Calculated properties

Calculations on BiRbH6 [Pmmm] (P = 2.5 GPa) with r²SCAN+D3(BJ) yield a theoretical density of 4.357 g/cm³, an average nearest-neighbor distance of 1.331 Å and a ⟨d⟩ from the Bi site to its 8 NNs of 2.951 Å. With GGA-PBEsol, we obtain for MnFe15 [Pm-3m] a lattice parameter a of 5.598 Å, a theoretical density of 8.451 g/cm³ and an average nearest-neighbor distance of 2.418 Å. Calculations on ordered SnS0.75Te0.25 [Cmmm] (P = 8 GPa) with r²SCAN yield a lattice parameter a of 8.039 Å, a cell length b of 11.46 Å, a lattice constant c of 4.080 Å, a theoretical density of 6.174 g/cm³, an average nearest-neighbor distance of 2.812 Å and a shortest Te–X distance (X in the first shell) of 2.965 Å. Calculations on Nb2Fe7 [C2/m] (on the lattice of Hf2Fe7) with GGA-PBEsol yield a total magnetic moment per atom of 1.41 Bohr magnetons per atom. Calculations on ordered TiIn0.5Al0.5 [P4/mmm] (biaxially strained by -1.6% in the (100) plane) with r²SCAN+SOC yield a density of states within about 0.2 eV of the Fermi energy of 0.754 states/eV per atom, a mean carrier speed at the Fermi energy of 3.307 10⁵ m/s, a strain energy per atom of 6.889 meV/atom and a ⟨σ∥⟩ (tension positive) of -3.902 GPa. Calculations on KYIn2Cl6 [R3] (R3 order with 40% unlike pairs) with HSE (remark: doubtful: it relaxed to a cell whose proportions differ from the given one's by over 8%) yield a calculated E_gap of 4.43 eV. With DD-RSH-CAM, we obtain for CsICl6 [R-3] (biaxially strained by -3% in the (0001) plane) a calculated smallest direct gap of 4.448 eV and a median optical transition energy of 6.871 eV. With MACE-MPA-0 (machine-learned potential), we obtain for Ni2Nb5 [I4/mmm] (at the lattice parameters of Nb5Pd2) an incompressibility of 123 GPa.